Crystal, Space group, Case, Method, Remark, Electron work function [eV]
(11-20)-oriented IrCo surface, R-3m, thickness t = 5.3 Å, DFT-PBE, not the ground state, 4.84
(11-20)-oriented V2CSi surface, R-3m, thickness t = 5.7 Å, DFT-PBE, -, 3.94
TiAl4, -, "(100) slab, approximately 11 Å thick, {210} in cubic notation, with silver replacing the outermost aluminum", AM05, -, 4.11
(11-20)-oriented ordered Ta0.5Nb0.5C surface, P-6m2, thickness t = 3.7 Å, revPBE, -, 3.83
Ba3Sr, Fm-3m, "(110) surface, 10.3 Å film", DFT-PBEsol, -, 2.48
(100)-oriented Fe2Co5 surface, C2/m, thickness t = 7.9 Å, DFT-PBE, -, 4.28
nickel monoaluminide (NiAl), -, "(110) slab, thickness ≈ 12 Å, Sn substituted for the outermost Al", DFT-PBEsol, -, 4.26
(010)-oriented HfNbO4 surface, Pmmn, thickness t = 5.4 Å, DFT (r2SCAN), -, 3.14
(11-20)-oriented B3As2Sb surface, P3m1, thickness t = 5.2 Å, PW91, -, 5.22
(11-20)-oriented AlCu surface, R-3m, thickness t = 5.5 Å, DFT-PBEsol, -, 4.06
TaWMo, -, "(100) slab, approximately 8 Å thick, indexed in the unit cell of the ordered structure", DFT (r2SCAN), -, 4.05
Ti3O2, R-3c, "(10-11) surface, 4.2 Å film", DFT (r2SCAN), -, 2.93
(100)-oriented NbIrSi surface, Pnma, thickness t = 9.6 Å, PW91, -, 4.83
TiSSe, -, "As-on-S substitution in a sheet, doped with 25% arsenic", SCAN, -, 6.03
titanium aluminide (TiAl), P-6m2, "(11-20) surface, thickness t = 7.1 Å", DFT (r2SCAN), -, 3.39
(11-20)-oriented NbMoN2 surface, P-6m2, thickness t = 8.7 Å, DFT-PBE, -, 4.16